Simulation summary

1. Cd3HgSe4 in P-43m: Stillinger-Weber (force field) energy of mixing from HgSe and CdSe in the F-43m structure 0.082 meV/atom
2. tetragonal CdHgSe2 in P-4m2: Stillinger-Weber (force field) energy of mixing from HgSe and CdSe in the F-43m structure 0.091 meV/atom